DFT results

monoclinic ZrO2 [P21/c], Pt on Zr's site, charge +1, spin 1/2, about C1 symmetry, nucleus: Zr with 7 O at 2.03 to 2.38 Å, 2.38 Å from the atom with the most spin by DD-PBE0 on HSE06 geometries (remark: hardly checked against measurements for such a metal; the isotropic part lacks core polarization) -> ⁹¹Zr dipolar hyperfine term T (A∥ = a_iso + 2T) 0.30 MHz